Computed values

| formula | space group | method | intraband plasma frequency [eV] | root-mean-square Fermi velocity [×10⁵ m/s] | product of electrical resistivity ρ and carrier mean free path λ [×10⁻¹⁶ Ω m²] | lowest free-carrier plasma energy [eV] | largest principal plasma frequency [eV] | ρλ product along the best axis [×10⁻¹⁶ Ω m²] |
|---|---|---|---|---|---|---|---|---|
| Ca-In-Bi compound Ca₂In₅Bi₅ | C2/m | r2SCAN+rVV10 | 3.03 | 5.89 | 33.8 | 1.87 | 3.75 | 23.1 |